Computed values

According to PBE+D3(BJ), orthorhombic Ca2In (space group Pnma) (+2% biaxial strain in the (001) plane) has a mean density of states in a window of roughly ±0.4 eV centred on E_F of 0.786 states/eV per atom.
At the GGA-PBE level, Ta5C3 (space group P63/mcm) shows a mean density of states in a window of roughly ±0.4 eV centred on E_F of 0.512 states/eV per atom.
According to GGA-PBE, orthorhombic MnFePtCo (space group Pmmm) (-1% biaxial strain in the (100) plane) has a mean density of states in a window of roughly ±0.4 eV centred on E_F of 1.205 states/eV per atom, a highest spin magnetic moment among all atomic sites of 2.951 μ_B, an E_strain of 2.099 meV/atom and an average in-plane stress (σ_xx + σ_yy)/2 (tensile > 0) of -2.535 GPa.
According to r²SCAN, W4Se3Te5 (space group Pm) (+1.5% biaxial strain in the (001) plane, other dimensions held) has a mean density of states in a window of roughly ±0.4 eV centred on E_F of 0.230 states/eV per atom.
According to GGA-PBE, orthorhombic ZrWNi (space group Imma) (spins alternating (001) planes) has a mean density of states in a window of roughly ±0.4 eV centred on E_F of 1.229 states/eV per atom, a highest spin magnetic moment among all atomic sites of 0.000 μ_B and a total energy minus that of the run with ferromagnetic starting moments of 0.85 meV per Ni atom.
At the r²SCAN level, monoclinic HfTi2TaO8 (space group Pm) (on the lattice of HfTi2VO8) shows a mean density of states in a window of roughly ±0.4 eV centred on E_F of 0.333 states/eV per atom, a DOS spin polarization near E_F of 63.29 % and a highest spin magnetic moment among all atomic sites of 0.316 μ_B.
At the GGA-PBEsol level, monoclinic chromium ferrite (space group C2/c) (on the lattice of Mn2CrO4) shows a mean density of states in a window of roughly ±0.4 eV centred on E_F of 0.711 states/eV per atom, a DOS spin polarization near E_F of -14.63 % and a highest spin magnetic moment among all atomic sites of 3.487 μ_B.
According to rev-vdW-DF2, monoclinic TaW3S2Se6 (space group Pm) has a mean density of states in a window of roughly ±0.4 eV centred on E_F of 0.256 states/eV per atom.
According to r²SCAN, ZrTa2C3 (space group P-3m1) (+3.6% biaxial strain in the (0001) plane, other dimensions held) has a mean density of states in a window of roughly ±0.4 eV centred on E_F of 0.276 states/eV per atom, an E_strain of 61.72 meV/atom and an average in-plane stress (σ_xx + σ_yy)/2 (tensile > 0) of 21.91 GPa.
According to LDA, orthorhombic Co5Pd3Si2Ge2 (space group Pmm2) (at 4.5 GPa) has a mean density of states in a window of roughly ±0.4 eV centred on E_F of 0.803 states/eV per atom, a DOS spin polarization near E_F of -11.66 % and a highest spin magnetic moment among all atomic sites of 0.395 μ_B.
According to r²SCAN, hexagonal Cu2NiSe3 (space group P-6m2) has a mean density of states in a window of roughly ±0.4 eV centred on E_F of 0.580 states/eV per atom, a DOS spin polarization near E_F of -40.35 % and a highest spin magnetic moment among all atomic sites of 0.849 μ_B.
At the GGA-PBE level, monoclinic ordered TiSi0.625Ge0.375 (space group C2/m) (-1% biaxial strain in the (100) plane) (remark: doubtful: the average over energy may be far from the value at the Fermi level itself, and can even change the other way) shows a mean density of states in a window of roughly ±0.4 eV centred on E_F of 0.574 states/eV per atom.
According to GGA-PBE, trigonal CoAgCuPd (space group P3m1) has a mean density of states in a window of roughly ±0.4 eV centred on E_F of 0.793 states/eV per atom, a DOS spin polarization near E_F of -57.67 % and a highest spin magnetic moment among all atomic sites of 1.821 μ_B.
According to GGA-PBE, orthorhombic CuGaSTe (space group Aem2) has a mean density of states in a window of roughly ±0.4 eV centred on E_F of 0.110 states/eV per atom.
According to AM05, hexagonal ordered W0.25Mo0.75C (space group P63/mmc) (+2.4% biaxial strain in the (0001) plane) has a mean density of states in a window of roughly ±0.4 eV centred on E_F of 0.388 states/eV per atom.
At the PBE+D3(BJ) level, orthorhombic MoAsI (space group Pnma) (+0.5% biaxial strain in the (001) plane) shows a mean density of states in a window of roughly ±0.4 eV centred on E_F of 0.595 states/eV per atom, an E_strain of 0.540 meV/atom and an average in-plane stress (σ_xx + σ_yy)/2 (tensile > 0) of 0.755 GPa.
According to r²SCAN, monoclinic Hf2Zr4C3N3 (space group Cm) (on the lattice of Hf2Ti4C3N3) has a mean density of states in a window of roughly ±0.4 eV centred on E_F of 0.214 states/eV per atom.
According to GGA-PBEsol, Sc2FeO3S (space group P-6m2) (spins alternating (0001) planes) has a mean density of states in a window of roughly ±0.4 eV centred on E_F of 0.281 states/eV per atom, a highest spin magnetic moment among all atomic sites of 3.115 μ_B and a total energy with respect to the ferromagnetically initialised solution of -0.24 meV per Fe atom.
According to WC, trigonal CdCu2O3 (space group P3m1) has a mean density of states in a window of roughly ±0.4 eV centred on E_F of 0.770 states/eV per atom, a DOS spin polarization near E_F of -6.85 % and a highest spin magnetic moment among all atomic sites of 0.143 μ_B.
At the r²SCAN level, La2MgIn9 (space group P-3m1) (-1.5% biaxial strain in the (0001) plane) shows a mean density of states in a window of roughly ±0.4 eV centred on E_F of 0.437 states/eV per atom, an E_strain of 4.465 meV/atom and an average in-plane stress (σ_xx + σ_yy)/2 (tensile > 0) of -1.895 GPa.
At the GGA-PBEsol level, trigonal WNiAl10 (space group P312) shows a mean density of states in a window of roughly ±0.4 eV centred on E_F of 0.481 states/eV per atom.
According to LDA, TaWMo2S8 (space group Pmm2) has a mean density of states in a window of roughly ±0.4 eV centred on E_F of 0.220 states/eV per atom.
According to WC, orthorhombic VFe6Co5 (space group Cmmm) (+6.75% shear strain between [100] and [010]) (remark: doubtful) has a mean density of states in a window of roughly ±0.4 eV centred on E_F of 0.778 states/eV per atom, a DOS spin polarization near E_F of -44.54 % and a highest spin magnetic moment among all atomic sites of 2.788 μ_B.
According to LDA, CdS (space group P-6m2) has a mean density of states in a window of roughly ±0.4 eV centred on E_F of 0.237 states/eV per atom.